Simulation summary

With DFT (r2SCAN), we obtain for Hf3Pt3Al2 [P63/mcm] a heat of formation of -1.10 eV/atom.
With hybrid DFT (HSE06), we obtain for Sr(BF4)F [P21] a calculated E_g of 9.31 eV.
With hybrid DFT (HSE06), we obtain for cubic Ra2YBiO6 [Fm-3m] a calculated minimum direct band gap of 3.65 eV.
With DFT (r2SCAN), we obtain for hexagonal ScNbAs2 [P6_3/mmc] (ISPIN = 1) a heat of formation of -1.06 eV/atom.
Calculations on cubic Na2Ca2(O2)3 [I2_13] with hybrid DFT (HSE06) yield a calculated E_g of 5.25 eV.
With r2SCAN with spin-orbit coupling, we obtain for Zn3SiSb2Te2 [P-4m2] a r²SCAN spin-splitting energy ΔE at the VBM of 10 meV, a Rashba parameter at the VBM (r2SCAN) of 0.69 eV Å, a r2SCAN spin splitting at the conduction band minimum of 2 meV, a r2SCAN Rashba coefficient α_R at the CBM of 0.32 eV Å and a fraction of the CBM spin texture along a single axis (r2SCAN) of 50 %.
With DFT-PBE, we obtain for GdY2AuO4 [P4/mmm] a mass per unit volume of 7.06 g cm⁻³, a decomposition energy (negative if stable) of 211 meV atom⁻¹, a cohesion energy of 6.31 eV/atom and a density of states at the Fermi energy of 0.07 per eV per atom.
Calculations on trigonal K2W3Mo3Se6 [P31m] with r2SCAN+rVV10 yield a calculated E_g of 0.38 eV.
With DFT (r2SCAN), we obtain for GdAuAl [P-62m] a mass per unit volume of 9.97 g cm⁻³, a decomposition energy (negative if stable) of -34 meV atom⁻¹, a cohesion energy of 4.50 eV/atom and a density of states at the Fermi energy of 0.40 per eV per atom.
Calculations on orthorhombic Y2CrO5 [Pnma] with r2SCAN+U yield a mass per unit volume of 4.91 g cm⁻³.
Calculations on monoclinic Fe2Se3S [P2_1] with r2SCAN+rVV10 yield a rigidity modulus of 118 GPa and a Young modulus of 274 GPa.
Calculations on orthorhombic MgGaCrS4 [Imma] with DFT (r2SCAN) yield a mean atomic volume of 18.7 Å³/atom.
With r2SCAN+U, we obtain for rhombohedral NiMnFe2O6 [R3] a largest atomic magnetic moment of 3.90 μ_B, a saturation magnetisation μ_0M_s of 0.12 T and a lowest energy among non-FM spin configurations, referenced to FM of -127.5 meV per magnetic atom.
Calculations on tetragonal Mg2NiRh5B2 [P4/mbm] with DFT (r2SCAN) yield a total magnetic moment per atom of 0.15 μB/atom.
Calculations on hexagonal Na6CdSn2 [P-62m] with DFT (r2SCAN) yield a total magnetic moment per atom of 0.00 μB/atom.
With r2SCAN+U, we obtain for tetragonal Mn2GeO6 [P4_2/mnm] a mean atomic volume of 9.3 Å³/atom.
With r2SCAN+rVV10, we obtain for KLi2WO3F3 [R3] a bulk modulus B of 56 GPa.
With DFT-PBE, we obtain for tetragonal GdCo4B4 [P4_2/nmc] a largest atomic magnetic moment of 6.90 μ_B, a saturation magnetisation μ_0M_s of 0.97 T, a magnitude of the spin polarisation P at the Fermi energy of 11 % and a lowest energy among non-FM spin configurations, referenced to FM of 0.0 meV per magnetic atom.
Calculations on AgPdF4 [C2/m] with DFT (r2SCAN) yield a total magnetic moment per atom of 0.00 μB/atom.
Calculations on trigonal Ba2Sr2Ta2O9 [P321] with hybrid DFT (HSE06) yield a calculated minimum direct band gap of 5.37 eV, a mass per unit volume of 6.95 g cm⁻³ and a decomposition energy (negative if stable) of 22 meV atom⁻¹.
With DFT-PBE, we obtain for tetragonal CoB (cobalt monoboride) [I4_1/amd] a total magnetic moment per atom of 0.00 μB/atom.
Calculations on tetragonal Ag2BeSiS4 [I-4] with r2SCANh yield a heat of formation of -0.69 eV/atom.
With PBEsol, Reuss's bound at 300 K, we obtain for hexagonal LiSc2CoSi2 [P-62m] a Reuss lower bound on the bulk modulus at T = 300 K from GGA-PBEsol of 96 GPa.
Calculations on 3R-tantalum carbosulfide with DFT-PBE yield a mass per unit volume of 8.10 g cm⁻³, a decomposition energy (negative if stable) of 36 meV atom⁻¹, a cohesion energy of 6.96 eV/atom and a density of states at the Fermi energy of 0.13 per eV per atom.